Computed values

- RbCdSbBr2Cl4 (space group C2): DFT-HSE06 (remark: doubtful: it includes the strain energy of another functional's geometry) formation energy referenced to the P312 phases of RbCdSbCl6 and RbCdSbBr6 0.014 meV per atom